DFT results

DFT-r2SCAN run on SrLaSn [P63/mmc, hexagonal], 119Sn Mössbauer spectrum finished: δ(Sn) relative to CaSnO3 or SnO2 = 1.81 mm/s, quadrupole splitting ΔE_Q of Sn = -0.37 mm/s, EFG V_zz (Sn) = 4.50 ×10²¹ V/m², electric field gradient asymmetry η at the tin nucleus = 0.00
DFT-r2SCAN run on Ti2Ir5Si [Pbam, orthorhombic], 193Ir Mössbauer spectrum finished: mean IS (vs. metallic Ir) = 0.30 mm/s